We ran LDA on Au4 Zr1 [I4/m] and found that its density of states within about 0.2 eV of the Fermi level is 0.388 states/eV per atom. We ran vdW-DF-cx on Al4 As3 In1 N2 [R3m] (on the lattice of InGa4N2As3) and found that its density of states within about 0.2 eV of the Fermi level is 0.073 states/eV per atom. When MgZr2Rh [P4mm] (at 1.5 GPa) is calculated with MS0, the density of states within about 0.2 eV of the Fermi level is 0.485 states/eV per atom and the mean Fermi velocity is 3.987 10⁵ m/s. We ran vdW-DF3-opt1 on Ag1 Y1 Zn4 [F4̄3m] and found that its density of states within about 0.2 eV of the Fermi level is 0.521 states/eV per atom. We ran HSE on V4 W1 [I4/m] and found that its density of states within about 0.2 eV of the Fermi level is 1.000 states/eV per atom. We ran GAM on As2 Cu1 Ni1 Sr2 [P6̄m2] (on the lattice of Sr2NiCuP2) and found that its density of states within about 0.2 eV of the Fermi level is 0.346 states/eV per atom. When Ag1 Sn2 [Fm3̄m] (on the lattice of CuSn2) is calculated with HISS (remark: doubtful), the density of states within about 0.2 eV of the Fermi level is 0.396 states/eV per atom and the mean Fermi velocity is 12.71 10⁵ m/s. When Al4 Cu1 [R3̄m] (on the lattice of AgAl4) is calculated with r²SCAN, the density of states within about 0.2 eV of the Fermi level is 0.384 states/eV per atom, the Drude plasma energy (mean over directions) is 8.812 eV, the Drude plasma energy (in the basal plane) is 9.080 eV, the Drude plasma energy (along c) is 8.251 eV, the resistivity times mean free path, ρλ (mean over directions) is 7.929 10⁻¹⁶ Ω m² and the resistivity times mean free path, ρλ (in the basal plane) is 7.416 10⁻¹⁶ Ω m².